First-principles data

[r²SCAN] SrAgO2 in C2/m, (110) surface, 8.6 Å film: mean nearest-neighbor separation = 2.134 Å, separation of the film's two opposite outermost atomic planes = 7.598 Å, min. internuclear distance = 1.962 Å
[PBEsol] Co₄Ga₃Mg(112̄0) slab in R3̄m, 8.1 Å film: mean nearest-neighbor separation = 2.415 Å, separation of the film's two opposite outermost atomic planes = 6.936 Å, min. internuclear distance = 2.367 Å
[r²SCAN] AuPd₄Sn(110) slab in C2/m, 14.2 Å film: mean nearest-neighbor separation = 2.739 Å, separation of the film's two opposite outermost atomic planes = 12.82 Å, min. internuclear distance = 2.645 Å
[r²SCAN] GeNiRuSi(001) slab in P2₁, 13.9 Å film: mean nearest-neighbor separation = 2.373 Å, separation of the film's two opposite outermost atomic planes = 12.32 Å, min. internuclear distance = 2.320 Å
[PBEsol] CaPSe₃(100) slab in P2₁/c, 11.3 Å film: mean nearest-neighbor separation = 2.342 Å, separation of the film's two opposite outermost atomic planes = 9.807 Å, min. internuclear distance = 2.160 Å
[r²SCAN] Cl₅Cs₂FIr(100) slab in I4mm, 14.2 Å film: mean nearest-neighbor separation = 2.490 Å, separation of the film's two opposite outermost atomic planes = 13.88 Å, min. internuclear distance = 1.949 Å
[r²SCAN] C₃Nb₄V₂(101̄0) slab in P31m, 4.6 Å film: mean nearest-neighbor separation = 2.022 Å, separation of the film's two opposite outermost atomic planes = 3.041 Å, min. internuclear distance = 1.938 Å
[PBEsol] Mn₅Ti₄W(101) slab in P4/mmm, 11.6 Å film: mean nearest-neighbor separation = 2.493 Å, separation of the film's two opposite outermost atomic planes = 10.93 Å, min. internuclear distance = 2.347 Å
[PBEsol] NbPd₂Pt₄, thin (110)-oriented layer, about 11 Å thick (on the ordered crystal's own axes), with Ni for the outermost Pd: mean nearest-neighbor separation = 2.610 Å, geometric thickness (center to center of the outermost atoms) = 9.768 Å, distance from a substituted site to the nearest host atom in the film = 2.522 Å
[r²SCAN] HfZrMoZn in P4mm, (110) surface, 11.9 Å film: mean nearest-neighbor separation = 2.798 Å, separation of the film's two opposite outermost atomic planes = 9.613 Å, min. internuclear distance = 2.739 Å
[r²SCAN] wurtzite CdTe(101̄0) slab, 7.9 Å film: mean nearest-neighbor separation = 2.769 Å, separation of the film's two opposite outermost atomic planes = 5.913 Å, min. internuclear distance = 2.724 Å
[HSE06+D3] In2S3 in Cmc21, sheet, 2 layers: mean nearest-neighbor separation = 2.472 Å, geometric thickness (center to center of the outermost atoms) = 16.81 Å, avg. interlayer spacing = 9.675 Å
[r²SCAN] BaCu(112̄0) slab in R3̄m, 6.6 Å film: mean nearest-neighbor separation = 2.821 Å, separation of the film's two opposite outermost atomic planes = 4.468 Å, min. internuclear distance = 2.421 Å
[r²SCAN] In₅NP₂Sb₂(112̄0) slab in R3m, 8.4 Å film: mean nearest-neighbor separation = 2.499 Å, separation of the film's two opposite outermost atomic planes = 7.846 Å, min. internuclear distance = 2.084 Å
[PBEsol] InAlSe2 in P-1, (100) surface, 4.9 Å film: mean nearest-neighbor separation = 2.584 Å, separation of the film's two opposite outermost atomic planes = 2.590 Å, min. internuclear distance = 2.411 Å
[HSE06] NiAs-type MgTe(112̄0) slab, 10.5 Å film: mean nearest-neighbor separation = 2.855 Å, separation of the film's two opposite outermost atomic planes = 8.918 Å, min. internuclear distance = 2.810 Å
[PBEsol] Ge₄MoW, thin (110)-oriented layer, about 9 Å thick, with Ta for the outermost Mo: mean nearest-neighbor separation = 2.613 Å, geometric thickness (center to center of the outermost atoms) = 7.220 Å, distance from a substituted site to the nearest host atom in the film = 2.651 Å
[r²SCAN] Sr3Mg2 in P4/mmm, (110) surface, 11.8 Å film: mean nearest-neighbor separation = 3.572 Å, separation of the film's two opposite outermost atomic planes = 9.091 Å, min. internuclear distance = 3.469 Å
[r²SCAN] BaIr₂(001) slab in P4₃32, 6.7 Å film: mean nearest-neighbor separation = 2.617 Å, separation of the film's two opposite outermost atomic planes = 5.569 Å, min. internuclear distance = 2.344 Å
[r²SCAN] Ba₂CuPtZn₆(101̄0) slab in R3̄m, 7.6 Å film: mean nearest-neighbor separation = 2.612 Å, separation of the film's two opposite outermost atomic planes = 6.885 Å, min. internuclear distance = 2.397 Å
[HSE06+D3] SiTe₂ in P2₁/c, freestanding sheet, 2 layers: mean nearest-neighbor separation = 2.507 Å, geometric thickness (center to center of the outermost atoms) = 10.63 Å, avg. interlayer spacing = 6.968 Å
[r²SCAN] Sc2TiNbGe2 in P-4m2, (001) surface, 22.0 Å film: mean nearest-neighbor separation = 2.782 Å, separation of the film's two opposite outermost atomic planes = 19.58 Å, min. internuclear distance = 2.760 Å
[r²SCAN] AsBaO₆Sb(112̄0) slab in P312, 5.1 Å film: mean nearest-neighbor separation = 1.880 Å, separation of the film's two opposite outermost atomic planes = 5.011 Å, min. internuclear distance = 1.649 Å
[PBEsol] Fe₃Ga₂(101̄1) slab in R3̄m, 13.5 Å film: mean nearest-neighbor separation = 2.428 Å, separation of the film's two opposite outermost atomic planes = 12.63 Å, min. internuclear distance = 2.392 Å